Relaxed structures from a DFT study of Sr on Ga's site in GaAlSb2 (P-4m2)

They can include metastable forms and reference structures, such as a clean host or a free molecule. Learned potentials proposed many of the starting structures, and made any amorphous part.

A periodic cell (Al12Ga11Sb24Sr, charge -1), relaxed in r2SCAN+rVV10 with forces of up to 0.14 eV/Å left:
48
Lattice="-4.3383 -8.6766 -6.1288 4.3383 -8.6766 6.1288 -8.6766 4.3383 6.1288" pbc="T T T"
Al -6.451 -6.429 -3.109
Sb -6.517 -8.594 -1.556
Sb -2.143 -8.612 -1.592
Sb -6.455 -4.27 -1.562
Sb -2.088 -13.037 -1.467
Sb -2.164 -4.25 -1.514
Ga -4.309 -8.624 -0.075
Ga -8.641 -4.261 -0.096
Ga -8.677 -8.643 -0.013
Ga -4.326 -4.301 0.006
Ga 0.038 -13.223 0.059
Sr 0.092 -0.971 0.21
Sb -4.313 -10.784 1.424
Sb -0.019 -6.677 1.424
Sb 0.057 -15.357 1.537
Sb -0.006 -10.983 1.458
Sb -4.349 -6.483 1.494
Sb -8.692 -6.432 1.459
Sb -8.68 -2.115 1.483
Sb -4.366 -2.095 1.473
Sb -0.032 -3.252 2.326
Al -2.167 -10.799 3.008
Al -6.458 -10.71 2.962
Al -6.529 -6.434 3.04
Al -2.167 -6.449 3.028
Al 2.108 -6.449 3.016
Al -6.525 -2.073 3.041
Al 2.088 -10.768 3.056
Al -10.763 -6.517 3.136
Al -10.835 -2.063 3.057
Al -2.292 -2.143 3.134
Sb -6.389 -12.847 4.449
Sb -2.213 -8.627 4.546
Sb 2.115 -8.594 4.517
Sb -6.53 -8.607 4.583
Sb -6.506 -4.268 4.573
Sb -6.493 0.128 4.561
Sb -2.293 -4.334 4.672
Ga -0.021 -8.628 6.016
Ga -4.356 -8.619 6.097
Ga -8.676 -4.501 6.07
Ga -0.014 -4.318 6.079
Ga -8.665 -0.138 6.094
Ga -4.414 -4.352 6.218
Sb 0.042 -6.493 7.59
Sb -4.364 -2.121 7.647
Sb -4.372 -6.513 7.71
Al -2.1 -6.362 9.128

A periodic cell (Al12Ga11Sb24Sr, charge +1), relaxed in r2SCAN+rVV10:
48
Lattice="-4.3383 -8.6766 -6.1288 4.3383 -8.6766 6.1288 -8.6766 4.3383 6.1288" pbc="T T T"
Sr -4.248 -8.585 -5.029
Al -6.615 -6.393 -3.04
Sb -6.451 -8.681 -1.629
Sb -2.195 -8.685 -1.641
Sb -2.183 -13.096 -1.509
Sb -6.562 -4.261 -1.467
Sb -2.125 -4.254 -1.473
Ga -4.319 -8.703 -0.057
Ga -8.77 -4.334 -0.049
Ga -4.335 -4.343 -0.026
Sb -8.674 -6.535 1.447
Sb -4.321 -6.526 1.448
Sb -4.347 -2.156 1.44
Sb -4.346 -10.856 1.476
Sb 0.02 -10.804 1.508
Sb 0.031 -6.617 1.514
Sb -8.698 -2.164 1.48
Sb -0.005 -2.868 1.797
Sb -0.002 -14.325 1.937
Al -6.497 -10.928 3.04
Al -2.184 -10.843 3.02
Al -6.495 -6.516 2.973
Al -2.176 -6.516 3.015
Al -6.502 -2.186 2.977
Al -10.783 -6.634 3.064
Al -2.251 -2.266 3.056
Al -10.76 -2.034 3.115
Sb -6.438 -8.686 4.496
Sb -6.493 -4.354 4.525
Sb -6.435 -0.02 4.499
Sb -6.627 -13.019 4.644
Sb -2.181 -8.676 4.56
Sb -2.224 -4.4 4.631
Sb 2.316 -8.684 4.724
Ga -8.621 -8.574 5.921
Ga 0.031 -8.665 5.999
Ga -8.659 -4.356 6.014
Ga -8.583 -0.187 5.976
Ga -4.333 -8.675 6.095
Ga -4.386 -4.372 6.139
Ga -0.027 -4.354 6.115
Ga -4.307 -0.04 6.064
Sb -4.35 -6.539 7.642
Sb -0.037 -6.534 7.608
Sb -4.327 -2.187 7.62
Al -6.482 -6.425 9.214
Al -2.179 -6.447 9.186
Al -6.472 -2.269 9.203

A periodic cell (Al12Ga11Sb24Sr, charge +1, atomic moments summing to 1 μB), relaxed in r2SCAN+rVV10:
48
Lattice="-4.3383 -8.6766 -6.1288 4.3383 -8.6766 6.1288 -8.6766 4.3383 6.1288" pbc="T T T"
Sr -4.235 -8.596 -5.197
Al -6.658 -6.491 -3.045
Sb -6.484 -8.708 -1.585
Sb -2.187 -8.687 -1.624
Sb -2.163 -13.099 -1.506
Sb -6.509 -4.3 -1.541
Sb -2.137 -4.27 -1.496
Ga -8.734 -4.328 -0.088
Ga -4.319 -8.685 -0.049
Ga -4.334 -4.359 -0.023
Sb -8.659 -6.518 1.434
Sb -4.349 -2.153 1.421
Sb -4.35 -10.84 1.471
Sb 0.005 -10.718 1.469
Sb 0.016 -6.574 1.47
Sb -4.334 -6.528 1.471
Sb -8.676 -2.167 1.455
Sb -0.005 -2.86 1.897
Sb -0.028 -14.369 2.014
Al -6.505 -10.888 3.031
Al -2.179 -10.827 2.998
Al -6.507 -6.523 3.003
Al -2.167 -6.518 3.006
Al -6.494 -2.182 2.98
Al 2.147 -10.772 3.066
Al -10.745 -6.603 3.082
Al -2.285 -2.253 3.081
Al -10.744 -2.088 3.108
Sb -6.482 -8.691 4.539
Sb -6.491 -4.345 4.519
Sb -6.452 -0.01 4.501
Sb -6.559 -13.022 4.573
Sb -2.201 -8.677 4.551
Sb -2.236 -4.408 4.626
Sb 2.269 -8.681 4.666
Ga 0.013 -8.672 5.986
Ga -8.649 -8.511 6.02
Ga -8.658 -4.311 6.007
Ga -8.599 -0.111 6
Ga -4.349 -8.657 6.096
Ga -4.395 -4.37 6.147
Ga -0.026 -4.326 6.095
Ga -4.339 -0.037 6.083
Sb -0.05 -6.526 7.565
Sb -4.345 -2.184 7.625
Sb -4.37 -6.534 7.651
Al -2.177 -6.47 9.156
Al -6.507 -2.251 9.181

A periodic cell (Al12Ga11Sb24Sr, atomic moments summing to 0.5 μB), relaxed in r2SCAN+rVV10 with forces of up to 0.13 eV/Å left:
48
Lattice="-4.3383 -8.6766 -6.1288 4.3383 -8.6766 6.1288 -8.6766 4.3383 6.1288" pbc="T T T"
Sr -4.311 -8.349 -5.285
Al -6.636 -6.442 -3.003
Sb -6.48 -8.708 -1.595
Sb -2.176 -8.692 -1.616
Sb -2.174 -13.107 -1.533
Sb -6.574 -4.279 -1.468
Sb -2.111 -4.262 -1.462
Ga -4.318 -8.686 -0.058
Ga -8.764 -4.337 -0.029
Ga -4.339 -4.349 -0.024
Sb -4.329 -10.856 1.448
Sb 0.003 -10.796 1.432
Sb 0.01 -6.572 1.473
Sb -8.689 -6.537 1.471
Sb -4.334 -6.527 1.47
Sb -8.698 -2.167 1.489
Sb -4.339 -2.165 1.455
Sb 0.01 -2.609 1.722
Sb -0.004 -14.225 2.131
Al -6.474 -10.921 3.011
Al -2.167 -10.864 2.999
Al 2.147 -10.824 3.033
Al -6.51 -6.53 2.996
Al -2.169 -6.522 3.014
Al -6.499 -2.185 2.992
Al -10.804 -6.615 3.085
Al -2.22 -2.266 3.064
Al -10.744 -2.069 3.148
Sb -6.468 -8.712 4.51
Sb -2.192 -8.698 4.54
Sb -6.5 -4.356 4.527
Sb -6.465 -0.022 4.529
Sb -6.563 -13.038 4.569
Sb 2.234 -8.711 4.605
Sb -2.224 -4.402 4.621
Ga 0.013 -8.698 5.991
Ga -8.646 -8.637 5.982
Ga -8.665 -4.321 6.032
Ga -4.341 -8.689 6.084
Ga -4.383 -4.387 6.133
Ga -0.015 -4.364 6.096
Ga -8.597 -0.1 6.062
Ga -4.328 -0.04 6.087
Sb -4.356 -6.556 7.635
Sb -0.019 -6.554 7.582
Sb -4.333 -2.2 7.621
Al -2.162 -6.495 9.16
Al -6.514 -2.258 9.161

A periodic cell (Al12Ga11Sb24Sr, charge +1), relaxed in r2SCAN+rVV10:
48
Lattice="-4.3383 -8.6766 -6.1288 4.3383 -8.6766 6.1288 -8.6766 4.3383 6.1288" pbc="T T T"
Al -2.286 -10.895 -3.046
Al -2.173 -6.417 -2.969
Al -6.763 -6.485 -2.909
Sb -2.137 -8.662 -1.58
Sb -2.224 -13.068 -1.52
Sb -6.547 -8.707 -1.502
Sb -6.448 -4.288 -1.409
Sb -2.113 -4.235 -1.445
Ga -4.304 -8.578 -0.101
Ga -0.082 -12.962 0.015
Ga -0.02 -8.619 -0.002
Ga -8.627 -4.409 0.05
Ga -4.269 -4.308 0.061
Ga 0.019 -4.245 0.108
Sb -4.28 -10.752 1.367
Sb -0.035 -10.783 1.538
Sb -4.378 -6.508 1.532
Sb -0.04 -6.471 1.539
Sb -8.765 -2.172 1.505
Sb -0.002 -1.986 1.465
Sb -8.776 -6.581 1.551
Sb -4.372 -2.13 1.557
Sb -0.172 -14.706 1.999
Al -6.45 -10.858 2.845
Al -2.22 -10.876 3.048
Al -6.58 -6.61 3.043
Al -2.139 -2.161 3.014
Al 2.123 -10.8 3.068
Al 2.102 -6.6 3.085
Al -2.208 -6.532 3.063
Al -6.572 -2.26 3.061
Sb -5.712 -13.187 3.915
Sb -6.568 -8.818 4.604
Sb -2.169 -8.702 4.589
Sb -6.556 -4.437 4.585
Sb -2.195 -4.336 4.564
Sb -6.561 -0.118 4.648
Sb 2.286 -8.692 4.671
Sr -7.822 -12.265 5.964
Ga 0.055 -8.747 6.027
Ga -4.358 -8.725 6.068
Ga -4.36 -4.364 6.072
Ga -0.053 -4.347 6.114
Ga -4.369 -0.059 6.141
Sb -4.445 -6.552 7.575
Sb -0.093 -6.564 7.611
Sb -4.403 -2.239 7.65
Al -2.313 -6.764 9.105

A periodic cell (Al12Ga11Sb24Sr, atomic moments summing to 0.5 μB), relaxed in r2SCAN+rVV10 with forces of up to 0.13 eV/Å left:
48
Lattice="-4.3383 -8.6766 -6.1288 4.3383 -8.6766 6.1288 -8.6766 4.3383 6.1288" pbc="T T T"
Sr -4.65 -8.167 -5.491
Al -2.158 -10.968 -3.039
Al -6.647 -6.43 -2.949
Sb -6.484 -8.714 -1.57
Sb -2.196 -8.732 -1.579
Sb -2.222 -13.144 -1.547
Sb -2.12 -4.29 -1.459
Sb -6.603 -4.267 -1.422
Ga -4.334 -8.701 -0.019
Ga -8.8 -4.351 0.018
Ga -4.345 -4.348 -0.007
Sb -0.053 -10.816 1.402
Sb -4.362 -10.876 1.484
Sb -8.698 -6.555 1.503
Sb -4.353 -6.531 1.492
Sb -0.041 -6.527 1.458
Sb -8.706 -2.173 1.519
Sb -4.329 -2.176 1.494
Sb 0.033 -2.397 1.619
Sb -0.003 -14.201 2.188
Al -6.505 -10.958 3.05
Al -2.191 -10.874 3.019
Al 2.108 -6.603 2.981
Al -6.524 -6.546 3.025
Al -2.188 -6.525 3.033
Al -6.503 -2.188 3.016
Al -2.165 -2.259 3.057
Al -10.762 -2.131 3.165
Sb 2.078 -8.782 4.435
Sb -6.498 -8.735 4.535
Sb -6.522 -4.364 4.548
Sb -6.613 -13.062 4.639
Sb -2.215 -8.706 4.554
Sb -2.223 -4.394 4.621
Sb -6.482 -0.032 4.561
Ga -8.698 -8.659 5.985
Ga -0.016 -8.724 6.013
Ga -8.693 -4.297 6.048
Ga -4.36 -8.707 6.092
Ga -4.391 -4.384 6.126
Ga -0.034 -4.373 6.117
Ga -8.618 -0.028 6.101
Ga -4.331 -0.046 6.104
Sb -4.354 -6.563 7.625
Sb -0.019 -6.562 7.606
Sb -4.347 -2.213 7.632
Al -6.577 -6.591 9.083
Al -2.179 -6.504 9.193

A periodic cell (Al12Ga11Sb24Sr, atomic moments summing to 0.5 μB), relaxed in r2SCAN+rVV10 with forces of up to 0.13 eV/Å left:
48
Lattice="-4.3383 -8.6766 -6.1288 4.3383 -8.6766 6.1288 -8.6766 4.3383 6.1288" pbc="T T T"
Sr -3.999 -9.022 -5.339
Al -6.561 -6.393 -3.062
Sb -6.501 -8.617 -1.581
Sb -2.164 -8.632 -1.62
Sb -2.114 -13.083 -1.463
Sb -6.515 -4.252 -1.51
Sb -2.15 -4.25 -1.479
Ga -4.315 -8.633 -0.08
Ga -8.73 -4.259 -0.107
Ga -4.336 -4.304 -0.005
Sb -4.315 -10.79 1.428
Sb -8.705 -6.458 1.429
Sb 0.026 -10.788 1.492
Sb 0.022 -6.564 1.478
Sb -4.345 -6.484 1.472
Sb -8.713 -2.114 1.467
Sb -4.37 -2.106 1.454
Sb 0.003 -14.79 1.721
Sb -0.034 -3.074 2.161
Al -6.479 -10.781 2.95
Al -2.167 -10.812 3.002
Al -6.531 -6.46 2.994
Al -2.173 -6.475 3.016
Al -6.535 -2.122 2.997
Al 2.163 -10.767 3.084
Al 2.18 -6.566 3.084
Al -2.324 -2.185 3.127
Al -10.807 -2.026 3.092
Al -10.733 -6.591 3.15
Sb -6.479 -12.936 4.423
Sb -6.489 -8.632 4.521
Sb -2.167 -8.647 4.543
Sb -6.516 -4.297 4.537
Sb -6.481 0.067 4.509
Sb 2.318 -8.677 4.682
Sb -2.274 -4.367 4.657
Ga 0.051 -8.643 5.99
Ga -8.623 -0.037 6.044
Ga -8.605 -8.591 6.087
Ga -4.336 -8.633 6.062
Ga -8.668 -4.35 6.059
Ga -0.023 -4.316 6.089
Ga -4.353 0.013 6.075
Ga -4.422 -4.355 6.173
Sb 0.015 -6.507 7.569
Sb -4.364 -2.136 7.614
Sb -4.371 -6.528 7.651
Al -2.134 -6.432 9.094

A periodic cell (Al12Ga11Sb24Sr, charge -1), relaxed in r2SCAN+rVV10 with forces of up to 0.14 eV/Å left:
48
Lattice="-4.3383 -8.6766 -6.1288 4.3383 -8.6766 6.1288 -8.6766 4.3383 6.1288" pbc="T T T"
Al -6.465 -6.399 -3.101
Sb -6.512 -8.586 -1.566
Sb -2.159 -8.611 -1.598
Sb -2.099 -13.021 -1.479
Sb -6.482 -4.25 -1.548
Sb -2.179 -4.225 -1.523
Ga -4.318 -8.634 -0.062
Ga -8.671 -4.271 -0.086
Ga -8.676 -8.653 -0.024
Ga -4.335 -4.296 0.002
Sr -0.064 -0.857 0.325
Sb -0.029 -10.949 1.45
Sb -0.037 -6.643 1.385
Sb -4.344 -10.793 1.45
Sb -4.35 -6.481 1.488
Sb -8.688 -6.448 1.456
Sb -8.682 -2.126 1.49
Sb -4.352 -2.088 1.462
Sb 0.053 -15.258 1.558
Sb -0.029 -3.253 2.313
Al -6.493 -10.774 3.001
Al -2.182 -10.787 3.011
Al 2.075 -10.758 3.031
Al -6.527 -6.463 3.031
Al -2.166 -6.442 3.016
Al 2.084 -6.413 2.976
Al -6.514 -2.097 3.031
Al -10.767 -6.507 3.118
Al -2.294 -2.152 3.148
Al -10.831 -2.047 3.069
Sb -6.461 -12.911 4.511
Sb -2.218 -8.615 4.544
Sb 2.089 -8.566 4.457
Sb -6.488 0.098 4.545
Sb -6.53 -8.633 4.574
Sb -6.506 -4.294 4.559
Sb -2.294 -4.34 4.676
Ga -0.018 -8.611 6.004
Ga -4.363 -8.634 6.096
Ga -8.682 -4.479 6.055
Ga -0.015 -4.308 6.081
Ga -8.669 -0.09 6.063
Ga -8.647 -8.829 6.167
Ga -4.423 -4.364 6.213
Sb 0.034 -6.482 7.59
Sb -4.37 -2.13 7.636
Sb -4.377 -6.525 7.702
Al -2.112 -6.39 9.135

A periodic cell (Al12Ga11Sb24Sr, charge -1), relaxed in r2SCAN+rVV10 with forces of up to 0.13 eV/Å left:
48
Lattice="-4.3383 -8.6766 -6.1288 4.3383 -8.6766 6.1288 -8.6766 4.3383 6.1288" pbc="T T T"
Al -2.172 -10.966 -3.021
Al -6.611 -6.53 -2.984
Al -2.093 -6.47 -2.957
Sb -6.497 -8.764 -1.553
Sb -2.146 -8.723 -1.568
Sb -2.173 -13.158 -1.541
Sb -6.598 -4.356 -1.438
Sb -2.077 -4.305 -1.43
Ga -4.311 -8.701 -0.043
Ga -8.769 -4.366 0.02
Ga -4.34 -4.362 -0.013
Sr -0.003 -16.488 0.358
Sb -4.302 -10.885 1.449
Sb -0.004 -10.716 1.393
Sb -8.71 -6.567 1.513
Sb -4.347 -6.548 1.5
Sb -0.004 -6.413 1.479
Sb -8.716 -2.188 1.514
Sb -4.325 -2.192 1.501
Sb 0.049 -2.09 1.581
Sb -0.011 -14.076 2.325
Al -6.451 -10.976 2.993
Al -2.141 -10.941 3.014
Al -6.528 -6.575 3.028
Al -2.167 -6.579 3.031
Al 2.135 -6.646 3.02
Al -2.133 -2.275 3.046
Al -6.507 -2.21 3.022
Sb -6.475 -13.135 4.49
Sb -6.509 -8.779 4.527
Sb -2.204 -8.767 4.541
Sb 2.14 -8.819 4.492
Sb -6.503 -4.383 4.544
Sb -2.184 -4.431 4.589
Sb -6.502 -0.055 4.585
Ga 0.001 -8.767 5.995
Ga -4.358 -8.726 6.078
Ga -8.671 -8.587 6.059
Ga -4.351 -4.397 6.104
Ga -0.001 -4.407 6.109
Ga -8.661 -4.193 6.074
Ga -4.334 -0.057 6.111
Ga -8.607 0.148 6.199
Sb -4.346 -6.578 7.607
Sb 0.018 -6.616 7.564
Sb -4.336 -2.233 7.628
Al -6.554 -6.606 9.103
Al -2.134 -6.604 9.122

A periodic cell (Al12Ga11Sb24Sr, atomic moments summing to 0.5 μB), relaxed in r2SCAN+rVV10 with forces of up to 0.12 eV/Å left:
48
Lattice="-4.3383 -8.6766 -6.1288 4.3383 -8.6766 6.1288 -8.6766 4.3383 6.1288" pbc="T T T"
Al -6.455 -6.445 -3.109
Sb -6.503 -8.619 -1.554
Sb -2.15 -8.623 -1.586
Sb -2.13 -13.081 -1.464
Sb -6.46 -4.3 -1.545
Sb -2.176 -4.275 -1.511
Ga -4.309 -8.627 -0.073
Ga -8.64 -4.247 -0.081
Ga -8.671 -8.641 -0.025
Ga -4.328 -4.308 0.008
Sb -4.311 -10.778 1.432
Sb 0.043 -15.296 1.527
Sb -0.019 -10.945 1.467
Sb -0.033 -6.627 1.465
Sb -4.363 -6.487 1.494
Sb -8.695 -6.44 1.455
Sb -8.678 -2.109 1.494
Sb -4.36 -2.108 1.472
Sb -0.039 -3.131 2.253
Al -6.469 -10.685 2.941
Al -2.175 -10.824 3.022
Al 2.096 -10.792 3.041
Al -2.2 -6.488 3.042
Al 2.123 -6.492 3.019
Al -6.537 -6.438 3.039
Al -10.843 -2.077 3.045
Al -6.52 -2.076 3.042
Al -10.742 -6.543 3.155
Al -2.331 -2.187 3.171
Sb -6.33 -12.833 4.396
Sb 2.125 -8.634 4.521
Sb -2.206 -8.659 4.562
Sb -6.524 -8.602 4.581
Sb -6.517 -4.268 4.575
Sb -6.489 0.123 4.567
Sb -2.284 -4.386 4.692
Ga -0.006 -8.63 6.02
Ga -4.353 -8.623 6.096
Ga -8.68 -4.457 6.08
Ga -0.024 -4.323 6.111
Ga -8.669 -0.11 6.079
Ga -8.641 -8.823 6.162
Ga -4.428 -4.35 6.212
Sr -8.487 3.466 6.309
Sb 0.043 -6.511 7.601
Sb -4.368 -2.119 7.632
Sb -4.367 -6.516 7.698
Al -2.105 -6.372 9.122

A periodic cell (Al24Ga23Sb48Sr, atomic moments summing to 0.5 μB), relaxed in r2SCAN+rVV10:
96
Lattice="8.6766 0 -12.2576 4.3383 13.0149 -6.1288 8.6766 4.3383 12.2576" pbc="T T T"
Sb 10.878 13.012 -13.834
Sb 15.159 13.006 -13.825
Sb 10.804 8.66 -13.711
Ga 13.017 13.015 -12.264
Ga 13.016 8.674 -12.243
Sr 8.629 0.255 -11.377
Sb 8.685 6.588 -10.759
Sb 13.016 6.505 -10.721
Sb 8.68 10.918 -10.716
Sb 13.023 10.852 -10.735
Sb 17.358 15.169 -10.734
Sb 8.687 3.109 -10.188
Al 6.52 6.485 -9.2
Al 10.845 6.503 -9.186
Al 15.191 10.845 -9.191
Al 6.511 10.909 -9.176
Al 10.856 10.856 -9.195
Al 15.19 15.176 -9.198
Al 10.947 2.253 -9.112
Sb 6.545 8.677 -7.701
Sb 10.842 8.685 -7.658
Sb 15.179 8.677 -7.651
Sb 10.882 13.02 -7.651
Sb 10.916 4.395 -7.552
Sb 6.447 13.01 -7.59
Sb 15.198 13.015 -7.648
Sb 6.422 4.401 -7.535
Ga 8.674 13.004 -6.21
Ga 8.673 4.345 -6.114
Ga 8.678 8.673 -6.13
Ga 13.01 8.686 -6.134
Ga 13.034 13.023 -6.13
Ga 17.364 13.008 -6.13
Ga 13.067 4.379 -6.038
Sb 4.344 2.137 -4.601
Sb 8.682 2.171 -4.611
Sb 4.317 6.472 -4.565
Sb 8.673 6.519 -4.593
Sb 13.026 6.563 -4.565
Sb 17.346 10.844 -4.61
Sb 8.683 10.859 -4.629
Sb 13.007 10.861 -4.612
Sb 13.002 15.193 -4.603
Sb 17.34 15.196 -4.633
Sb 4.339 10.317 -4.385
Al 2.187 2.083 -3.063
Al 6.514 2.162 -3.069
Al 6.507 6.51 -3.054
Al 10.841 6.512 -3.053
Al 10.838 10.839 -3.07
Al 15.173 10.851 -3.075
Al 19.501 10.872 -3.055
Al 19.474 15.115 -3.05
Al 15.179 15.183 -3.08
Al 15.186 6.46 -3.044
Al 6.552 10.765 -3.036
Sb 2.212 4.318 -1.584
Sb 15.163 8.672 -1.554
Sb 6.487 4.334 -1.524
Sb 10.799 4.335 -1.53
Sb 15.208 4.322 -1.507
Sb 6.545 8.641 -1.457
Sb 10.849 8.68 -1.51
Sb 10.847 13.013 -1.532
Sb 15.171 13.025 -1.529
Ga 13.009 4.324 -0.088
Ga 17.374 8.842 -0.149
Ga 4.328 4.34 0.005
Ga 8.649 4.334 -0.003
Ga 8.71 8.649 0.048
Ga 13.022 8.683 0.006
Ga 8.673 13.014 -0.029
Ga 13.01 13.024 0.004
Ga 17.306 13.115 0.033
Sb 4.347 2.151 1.496
Sb 13.019 6.489 1.491
Sb 8.673 10.851 1.513
Sb 13.02 10.853 1.525
Sb 13.019 15.189 1.533
Sb 8.691 6.487 1.552
Al 6.496 2.174 3.068
Al 6.511 6.498 3.077
Al 10.871 6.495 3.071
Al 10.839 10.835 3.053
Al 10.843 15.206 3.069
Al 15.095 6.612 3.15
Sb 6.509 4.339 4.625
Sb 10.852 4.331 4.602
Sb 10.833 8.674 4.608
Sb 10.833 13.008 4.578
Ga 13.027 12.832 6.014
Ga 8.684 4.336 6.135
Ga 13.028 4.349 6.094
Ga 8.668 8.66 6.131
Ga 12.943 8.66 6.212
Sb 8.681 6.503 7.666

A periodic cell (Al24Ga23Sb48Sr, charge -1), relaxed in r2SCAN+rVV10:
96
Lattice="8.6766 0 -12.2576 4.3383 13.0149 -6.1288 8.6766 4.3383 12.2576" pbc="T T T"
Sb 10.848 13.017 -13.797
Sb 15.17 13.001 -13.802
Sb 10.752 8.609 -13.698
Ga 13.015 8.641 -12.273
Ga 8.697 12.905 -12.255
Ga 13.01 12.972 -12.263
Ga 8.675 4.229 -12.218
Ga 8.628 8.53 -12.18
Sb 8.689 2.033 -10.783
Sb 8.698 10.738 -10.751
Sb 17.327 15.114 -10.757
Sb 8.645 6.389 -10.675
Sb 13.014 6.479 -10.73
Sb 13.025 10.806 -10.736
Al 6.574 2.177 -9.23
Al 10.796 2.171 -9.215
Al 6.481 6.484 -9.157
Al 10.844 6.47 -9.184
Al 10.853 10.818 -9.202
Al 15.192 10.811 -9.191
Al 6.564 10.903 -9.208
Al 15.174 15.151 -9.194
Sb 6.513 8.702 -7.667
Sb 10.822 8.655 -7.666
Sb 10.925 12.985 -7.659
Sb 6.628 13.065 -7.723
Sb 6.499 4.307 -7.649
Sb 10.862 4.31 -7.639
Sb 15.174 8.648 -7.644
Sb 15.211 12.981 -7.648
Ga 8.74 13.023 -6.19
Ga 8.678 4.32 -6.136
Ga 13.014 4.298 -6.111
Ga 4.348 8.48 -6.145
Ga 12.984 8.648 -6.147
Ga 8.666 8.657 -6.122
Ga 13.058 12.963 -6.114
Ga 17.367 12.984 -6.112
Sr 4.337 12.085 -5.875
Sb 4.358 2.058 -4.625
Sb 8.677 2.139 -4.621
Sb 4.335 6.307 -4.638
Sb 8.66 6.486 -4.602
Sb 12.987 6.494 -4.627
Sb 13.017 10.795 -4.592
Sb 17.352 10.817 -4.59
Sb 8.69 10.854 -4.634
Sb 13.014 15.129 -4.589
Sb 17.339 15.184 -4.631
Sb 4.336 9.746 -3.825
Al 6.516 2.135 -3.072
Al 2.202 2.175 -3.1
Al 2.18 6.49 -3.058
Al 6.49 6.488 -3.055
Al 10.83 6.486 -3.062
Al 15.146 6.507 -3.095
Al 10.839 10.81 -3.053
Al 10.834 15.15 -3.057
Al 15.19 15.145 -3.051
Al 6.605 10.778 -2.98
Al 15.181 10.812 -3.041
Al 19.425 15.128 -2.976
Sb 15.051 4.37 -1.602
Sb 2.15 4.319 -1.522
Sb 6.472 4.304 -1.526
Sb 10.766 4.309 -1.529
Sb 10.847 8.642 -1.498
Sb 15.195 8.642 -1.509
Sb 10.835 12.981 -1.512
Sb 15.17 12.979 -1.497
Sb 6.612 8.61 -1.424
Ga 12.947 4.339 -0.055
Ga 4.314 4.303 0.006
Ga 8.624 4.275 0.007
Ga 13.024 8.639 0.01
Ga 8.649 12.954 -0.016
Ga 13.001 13.009 0.025
Ga 8.737 8.569 0.109
Sb 4.33 2.136 1.532
Sb 13.027 6.47 1.535
Sb 8.694 10.802 1.542
Sb 13.011 10.822 1.528
Sb 8.699 6.398 1.591
Sb 13.014 15.175 1.562
Al 10.788 15.214 3.05
Al 10.876 6.449 3.095
Al 6.5 6.47 3.083
Al 10.857 10.831 3.087
Sb 6.507 4.301 4.621
Sb 10.86 4.285 4.633
Sb 10.842 8.637 4.605
Sb 10.849 13.027 4.606
Ga 8.679 4.312 6.145
Ga 13.023 8.511 6.107
Ga 8.673 8.649 6.135
Sb 8.673 6.487 7.66

A periodic cell (Al12Ga11Sb24Sr, charge -1), relaxed in r2SCAN+rVV10 with forces of up to 0.11 eV/Å left:
48
Lattice="-4.3383 -8.6766 -6.1288 4.3383 -8.6766 6.1288 -8.6766 4.3383 6.1288" pbc="T T T"
Al -2.143 -10.961 -3.017
Al -6.594 -6.507 -2.979
Sb -6.481 -8.75 -1.558
Sb -2.127 -8.71 -1.577
Sb -2.152 -13.143 -1.531
Sb -6.572 -4.336 -1.435
Sb -2.058 -4.292 -1.424
Ga -4.293 -8.685 -0.052
Ga -8.744 -4.35 0.018
Ga -4.317 -4.348 -0.007
Sr 0.037 -16.576 0.456
Sb -4.279 -10.864 1.444
Sb 0.019 -10.722 1.4
Sb -8.687 -6.556 1.509
Sb -4.323 -6.535 1.499
Sb 0.016 -6.442 1.488
Sb -8.69 -2.174 1.516
Sb -4.303 -2.175 1.5
Sb 0.064 -2.167 1.605
Sb 0.013 -14.07 2.319
Al -6.423 -10.94 2.997
Al -2.123 -10.919 3.016
Al -2.15 -6.565 3.039
Al -6.505 -6.55 3.026
Al -6.482 -2.188 3.024
Al -2.124 -2.273 3.059
Al -10.742 -2.111 3.174
Sb -6.461 -13.089 4.503
Sb 2.183 -8.791 4.508
Sb -6.479 -8.748 4.528
Sb -6.48 -4.362 4.545
Sb -2.173 -8.75 4.554
Sb -2.175 -4.422 4.603
Sb -6.482 -0.032 4.584
Ga 0.036 -8.743 6.003
Ga -4.333 -8.707 6.086
Ga -8.644 -8.593 6.056
Ga -4.338 -4.38 6.12
Ga 0.014 -4.392 6.113
Ga -8.643 -4.21 6.072
Ga -4.32 -0.05 6.111
Ga -8.586 0.1 6.197
Sb -4.325 -6.561 7.62
Sb 0.031 -6.595 7.579
Sb -4.311 -2.213 7.638
Al -6.529 -6.583 9.119
Al -2.119 -6.564 9.142
Al -6.516 -2.287 9.158
